PBEsol predicts that a neutral potassium monovacancy (site 1 of 2) in NaK2SbCl6 [R3] (vs. pure elements, 30 atoms/cell) has a formation energy E_f of 4.14 eV.

MACE-MPA-0 (machine-learned potential) gives neutral antisite aluminum on the arsenic sublattice (site 4 of 6) in AlIn5As6 [P3m1] (vs. pure elements, 36 atoms/cell) a formation energy E_f of 1.53 eV.

N12 predicts that a neutral tungsten monovacancy (next to 8 Al and 4 Cu) in Al10Cu2MoW3 [P4/mmm] (vs. pure elements, 32 atoms/cell) (remark: doubtful: it includes the strain energy of another functional's geometry) has a formation energy E_f of 1.76 eV.

PBEsol gives a neutral Te-on-Se antisite (site 2 of 5) in a sheet of In5GaTeSe5 (36-atom cell, from the pure elements) a formation energy E_f of 0.36 eV.

PET-OMat-S+D3(BJ) (machine-learned potential) predicts that a neutral selenium monovacancy (site 5 of 5) in Mo3W2S5Se5 [Cm] (vs. pure elements, 30 atoms/cell) has a formation energy E_f of 2.99 eV.

LDA gives a neutral Co vacancy in La2CoCuC [P4/mmm] (30-atom cell, from the pure elements) (remark: doubtful: it includes the strain energy of another functional's geometry) a formation energy E_f of 3.19 eV.

LDA predicts that the neutral sulfur self-interstitial in Pb6SSeTe4 [P1] (vs. pure elements, 36 atoms/cell) (remark: doubtful: it includes the strain energy of another functional's geometry) has a formation energy E_f of 0.25 eV.

SevenNet-0 (machine-learned potential) gives a neutral tantalum monovacancy in Mo2Ta [I4/mmm] (Ta-rich limit, 27-atom supercell) a formation energy E_f of 3.04 eV.

LDA predicts that neutral interstitial hydrogen in AuPd2Te6 [P-31m] (vs. pure elements, 27 atoms/cell) (remark: doubtful: it includes the strain energy of another functional's geometry) has a formation energy E_f of 0.42 eV.

rVV10 predicts that a neutral tellurium monovacancy (site 3 of 4) in VMo2WTe8 [Pmm2] (vs. pure elements, 24 atoms/cell) (remark: doubtful: the cell, or its vacuum, may be too small for this result) has a formation energy E_f of 1.74 eV.

r²SCAN+rVV10 gives a neutral chromium monovacancy (site 1 of 2) in MoWCr2C4 [Pmm2] (vs. pure elements, 32 atoms/cell) a formation energy E_f of 5.68 eV.

SCAN+rVV10 predicts that a neutral Bi vacancy in NaLi2LaBi2 [C2/m] (24-atom cell, from the pure elements) (remark: doubtful: it includes the strain energy of another functional's geometry) has a formation energy E_f of 3.46 eV.